Computed values

* Mn4N3 (I4/mmm): r2SCAN elastic constant (C11) 266 GPa, elastic constant (C12) 77.7 GPa, elastic constant (C13) 63.8 GPa, elastic constant (C33) 325 GPa, elastic constant (C44) 94.2 GPa, elastic constant (C66) 101 GPa
* La4GeP2 (Cmcm): r²SCAN+rVV10 elastic constant (C44) 24.3 GPa, elastic constant (C55) 27.0 GPa, elastic constant (C66) 47.6 GPa
* Co2Si(P2O7)2 (C2/c): r²SCAN+U elastic constant (C46) 3.5 GPa
* Hf2IrSi2 (P4/mbm): r2SCAN elastic constant (C11) 372 GPa, elastic constant (C12) 139 GPa, elastic constant (C13) 125 GPa, elastic constant (C33) 282 GPa, elastic constant (C44) 129 GPa, elastic constant (C66) 141 GPa
* Ta5Sn (Cmmm): r2SCAN elastic constant (C11) 302 GPa, elastic constant (C12) 122 GPa, elastic constant (C13) 149 GPa, elastic constant (C22) 314 GPa, elastic constant (C23) 163 GPa, elastic constant (C33) 260 GPa
* GaTiSe3 (Pnma): r²SCAN+rVV10 elastic constant (C11) 48.2 GPa, elastic constant (C12) 17.5 GPa, elastic constant (C13) 30.7 GPa, elastic constant (C22) 95.4 GPa, elastic constant (C23) 12.1 GPa, elastic constant (C33) 44.3 GPa
* Y3RuPt2In2Sn (Amm2): r2SCAN elastic constant (C44) 44.6 GPa, elastic constant (C55) 52.8 GPa, elastic constant (C66) 52.6 GPa
* BaYMgNbO6 (P1): r2SCAN elastic constant (C11) 276 GPa, elastic constant (C12) 99.8 GPa, elastic constant (C13) 79.7 GPa, elastic constant (C22) 243 GPa, elastic constant (C23) 79.1 GPa, elastic constant (C33) 244 GPa
* Ni3Ir (C2/m): r2SCAN elastic constant (C11) 445 GPa, elastic constant (C12) 132 GPa, elastic constant (C13) 145 GPa, elastic constant (C22) 437 GPa, elastic constant (C23) 189 GPa, elastic constant (C33) 400 GPa
* ZrRu6Al5 (Immm): r2SCAN elastic constant (C44) 111 GPa, elastic constant (C55) 91.2 GPa, elastic constant (C66) 108 GPa
* ZnVO(SeO3)2 (P21/c): r²SCAN+U elastic constant (C44) 14.3 GPa, elastic constant (C55) 37.6 GPa, elastic constant (C66) 19.1 GPa, elastic constant (C15) 33.3 GPa, elastic constant (C25) -3.1 GPa, elastic constant (C35) 17.1 GPa
* Sc3Se2S2 (C2/m): r2SCAN elastic constant (C44) 39.2 GPa, elastic constant (C55) 49.2 GPa, elastic constant (C66) 50.9 GPa, elastic constant (C15) -0.9 GPa, elastic constant (C25) -5.7 GPa, elastic constant (C35) 23.4 GPa